When AlCrTi4N2 in P-6m2 is calculated with WC, the DOS near EF (about ±0.2 eV) is 0.643 states/eV per atom, the spin polarization around the Fermi energy is 0.56 % and the largest on-site spin moment is 2.434 Bohr magnetons.

When NiRhRu2 in Pmmm is calculated with WC, the DOS near EF (about ±0.2 eV) is 1.377 states/eV per atom and the Fermi-surface average of vF is 3.218 10⁵ m/s.

We ran RPBE+D3 on InGaSbAs in P3m1 and found that its DOS near EF (about ±0.2 eV) is 0.089 states/eV per atom.

We ran r2SCAN meta-GGA on Pd in Fm-3m and found that its DOS near EF (about ±0.2 eV) is 2.071 states/eV per atom, its Fermi-surface average of vF is 2.921 10⁵ m/s, its VRH shear modulus G is 41.78 GPa, its Young's modulus (Voigt–Reuss–Hill average) is 116.7 GPa, its second-order elastic constant C11 is 219.5 GPa and its second-order elastic constant C12 is 173.4 GPa. Experiment gives it a shear modulus of 44 GPa (fcc), a Young's modulus of 121 GPa (fcc, 293 K, dynamic), a C11 of 234 GPa and a C12 of 173 GPa (fcc).

When α-Ti is calculated with DFT (PBE), the DOS near EF (about ±0.2 eV) is 1.093 states/eV per atom and the Fermi-surface average of vF is 2.707 10⁵ m/s.

When R8 Ge in R-3 is calculated with DFT (PBE), the DOS near EF (about ±0.2 eV) is 0.129 states/eV per atom.

We ran DFT (PBE) on HfWMo2N4 in C2/m (+3% biaxial strain in the (001) plane) and found that its DOS near EF (about ±0.2 eV) is 0.399 states/eV per atom, its total energy per atom referenced to zero strain is 39.04 meV atom⁻¹ and its average in-plane stress (tensile positive) is 18.88 GPa.

When FePt2Ni in P4/mmm (+3% biaxial strain in the (110) plane) is calculated with DFT (PBEsol), the DOS near EF (about ±0.2 eV) is 0.821 states/eV per atom, the Fermi-surface average of vF is 3.308 10⁵ m/s, the spin polarization around the Fermi energy is -53.52 %, the largest on-site spin moment is 3.235 Bohr magnetons, the total energy per atom referenced to zero strain is 30.11 meV atom⁻¹ and the average in-plane stress (tensile positive) is 12.39 GPa.

When B2 CoSi is calculated with DFT-LDA, the DOS near EF (about ±0.2 eV) is 0.972 states/eV per atom, the Fermi-surface average of vF is 2.724 10⁵ m/s, the spin polarization around the Fermi energy is -28.20 % and the largest on-site spin moment is 0.202 Bohr magnetons.

When MnNbSn2 in P21 is calculated with DFT (PBEsol), the DOS near EF (about ±0.2 eV) is 0.697 states/eV per atom, the spin polarization around the Fermi energy is -3.01 % and the largest on-site spin moment is 2.979 Bohr magnetons.

We ran DFT (PBE) on ordered PtGe0.5Si0.5 in P21/m (+3.38% shear strain between [010] and [001]) and found that its DOS near EF (about ±0.2 eV) is 0.272 states/eV per atom, its total energy per atom referenced to zero strain is 4.213 meV atom⁻¹ and its shearing stress is 2.453 GPa.

When VZrN2 in P4/mmm (on the lattice of ZrNbN2) is calculated with DFT (PBEsol), the DOS near EF (about ±0.2 eV) is 0.780 states/eV per atom.

We ran DFT (PBEsol) on fcc Al (+1% biaxial strain in the (001) plane) and found that its DOS near EF (about ±0.2 eV) is 0.389 states/eV per atom, its Fermi-surface average of vF is 14.91 10⁵ m/s and its average in-plane stress (tensile positive) is 1.908 GPa.

We ran DFT-LDA on Zr2Pd3AlCl2 in I-4m2 and found that its DOS near EF (about ±0.2 eV) is 0.553 states/eV per atom.

When Sn3Ag2 in P-3m1 is calculated with DFT (PBE), the DOS near EF (about ±0.2 eV) is 0.447 states/eV per atom, the second-order elastic constant C11 is 53.88 GPa, the second-order elastic constant C12 is 56.52 GPa, the second-order elastic constant C13 is 48.36 GPa, the second-order elastic constant C33 is 60.11 GPa and the second-order elastic constant C44 is 1.71 GPa.

We ran r2SCAN meta-GGA on InSb in P4/mmm and found that its DOS near EF (about ±0.2 eV) is 0.492 states/eV per atom and its Fermi-surface average of vF is 9.894 10⁵ m/s.